Formula  Symmetry  Case  Functional  Result  lab value
BeGaAsTe  P2221, orthorhombic  -  r2SCAN+rVV10  atomic volume 22.5 Å³/atom  -
BiCdO2Cl  P21/m, monoclinic  -  r2SCAN+rVV10  mass density 6.97 g/cc; E_coh 3.61 eV/atom  -
Ta6Ru6AsTe23  Cm  -  r²SCAN  atomic volume 27.2 Å³/atom  -
NaBiTeSe  R3m  -  r2SCAN+rVV10  mass density 6.22 g/cc; energy relative to competing phases 6 meV atom⁻¹; E_coh 2.97 eV/atom  -
NiPdF8  C2, monoclinic  -  r2SCAN+rVV10  magnetic moment per atom 0.00 μ_B/atom  -
Mg3Mo2O9  Pnma  -  HSE06  computed energy gap 5.02 eV  -
RbLuO2  R-3m, rhombohedral  -  r²SCAN  mass density 7.47 g/cc; energy relative to competing phases -98 meV atom⁻¹; E_coh 5.64 eV/atom  density 7.6 g/cm³
Au3In2  P-3m1  -  r²SCAN  atomic volume 21.2 Å³/atom  -
In2AlN3  I-4m2  -  r2SCAN+rVV10  mass density 6.09 g/cc; energy relative to competing phases 74 meV atom⁻¹; E_coh 4.49 eV/atom  -
Sc9Al4N6  C2/m  -  r²SCAN  magnetic moment per atom 0.00 μ_B/atom  -
V2O5  P212121, orthorhombic  element: O, face: (0 1 0)  r2SCAN+U  formation energy of a surface O vacancy 0.50 eV  -
LaC9  P-62m, hexagonal  -  r2SCAN+rVV10  surface energy weighted by Wulff facet area fractions 1.18 J/m2; Wulff area fraction of the main facet family 60 %; equilibrium morphology flatness 4.23; equilibrium crystal shape (ECS) elongation 1; sphericity of the equilibrium crystal shape 0.68; formation energy ΔEf for a 5 nm crystallite 0.061 eV/atom  -